Relaxed structures from a DFT study of the aqueous cleavage of the Sc-O bond of Sc(OH)2(H2O)-OSc(OH)2(H2O) (a cluster model of Sc2O3) by HF with H3O⁺; 3 further explicit waters, its parts already together

They can include metastable forms and fragments. Learned potentials proposed many of the starting structures.

An intermediate (1 F, 18 H, 11 O and 2 Sc atoms, charge +1, singlet), relaxed in B3LYP-D4 in a continuum of water:
32
pbc="F F F"
O -0.668 1.769 1.777
Sc 0.955 1.498 0.307
O 1.442 -0.298 1.533
O 0.933 3.266 -0.5
O -0.471 0.523 -0.81
Sc -0.581 -1.562 -1.245
O -0.288 -2.024 0.75
O 2.415 2.319 1.783
O 1.368 -1.501 -1.823
F -1.085 -3.345 -1.854
O -2.111 -0.48 1.869
O 2.462 0.624 -0.99
O -1.254 -0.873 -3.313
O -2.795 -1.153 -0.724
H -1.246 0.962 1.901
H 0.818 -1.065 1.28
H -1.988 -1.337 -3.747
H 1.407 4.087 -0.318
H -0.189 -2.945 1.031
H 2.602 1.892 2.634
H -2.505 -0.796 2.696
H 2.096 -0.272 -1.374
H -3.415 -1.891 -0.83
H -1.314 0.992 -0.89
H -1.415 -1.154 1.604
H 2.344 -0.643 1.454
H -2.843 -0.892 0.224
H 2.743 1.161 -1.746
H -1.441 0.073 -3.423
H 1.924 -2.293 -1.833
H -0.435 2.085 2.664
H 2.535 3.272 1.916

An intermediate (1 F, 18 H, 11 O and 2 Sc atoms, charge +1, singlet), relaxed in B3LYP-D4 in a continuum of water:
32
pbc="F F F"
O 1.519 1.754 3.171
Sc 0.712 1.116 1.523
O -0.607 -0.414 2.427
O 1.459 2.289 0.07
O -0.594 0.269 -0.289
Sc -0.33 -1.939 -1.066
O -0.833 -2.401 0.82
O -1.088 2.429 1.727
O 1.667 -1.792 -0.789
F -0.411 -3.638 -1.974
O -0.112 -0.824 -3.034
O 2.194 -0.417 1.243
O 0.398 1.768 -2.232
O -2.522 -1.557 -1.549
H 1.203 2.413 3.803
H -0.731 -1.256 1.856
H 2.233 2.851 0.216
H 0.927 2.097 -1.433
H -1.373 -3.159 1.083
H -0.958 3.387 1.643
H 2.265 -1.614 -1.528
H 2.031 -1.007 0.397
H -2.791 -1.518 -2.481
H -0.421 0.889 -1.054
H 0.164 0.117 -2.929
H -0.374 -0.708 3.32
H -1.534 0.385 -0.068
H 2.346 -1.024 1.983
H 0.497 -1.216 -3.68
H -0.096 2.528 -2.573
H -3.183 -2.113 -1.106
H -1.658 2.305 2.504

The products' complex (1 F, 18 H, 11 O and 2 Sc atoms, charge +1, singlet), relaxed in B3LYP-D4 in a continuum of water:
32
pbc="F F F"
O 0.618 1.548 3.736
Sc 0.345 1.443 1.798
O -1.384 0.171 1.705
O 1.897 3.033 1.536
O 0.015 1.902 -0.321
Sc -0.679 -1.789 -1.636
O -0.966 0.188 -1.914
O -1.423 -1.879 0.245
O 0.571 -1.856 -3.556
F -2.205 -2.462 -2.642
O 0.005 -3.956 -1.523
O 1.548 -0.105 1.373
O -1.174 3.13 2.033
O 1.321 -1.435 -0.789
H 0.491 2.283 4.35
H -2.268 0.565 1.687
H 1.907 3.621 0.764
H 2.098 3.593 2.303
H -1.745 0.522 -2.379
H -1.41 -2.696 0.762
H 0.64 -2.707 -4.018
H 0.343 -1.205 -4.239
H 1.434 -0.907 0.086
H -0.257 -4.591 -2.209
H 0.936 -4.145 -1.326
H -1.41 -0.689 1.114
H 0.584 2.496 -0.832
H 2.008 -0.594 2.07
H -1.679 3.189 2.859
H -1.813 3.281 1.319
H 2.041 -1.168 -1.378
H -0.389 1.219 -0.983

The reactants' complex (1 F, 18 H, 11 O and 2 Sc atoms, charge +1, singlet), relaxed in B3LYP-D4 in a continuum of water:
32
pbc="F F F"
O -2.3 -1.534 -0.642
Sc -0.122 -1.317 -1.006
O -0.3 -2.728 -2.737
O -1.536 2.012 1.538
O -0.057 -0.279 0.789
Sc 0.552 1.733 1.049
O 1.021 1.015 3.108
O 0.065 2.301 -0.982
O -0.558 0.2 -2.264
F -3.186 0.469 0.544
O -0.05 -3.305 0.062
O 1.89 -1.153 -1.089
O 2.441 0.943 0.297
O 1.166 3.484 1.598
H -2.646 -2.328 -0.209
H 0.09 -3.616 -2.696
H -2.241 1.381 1.119
H -1.912 2.905 1.558
H 1.658 1.493 3.662
H -0.202 1.494 -1.572
H -1.438 0.266 -2.66
H 0.721 2.813 -1.479
H 1.517 4.037 2.306
H 0.798 -3.57 0.455
H -2.696 -0.727 -0.144
H -0.122 -2.394 -3.632
H -0.758 -0.551 1.398
H 1.171 0.069 3.266
H 3.056 1.539 -0.156
H 2.319 0.117 -0.3
H -0.723 -3.494 0.735
H 2.383 -1.273 -1.912
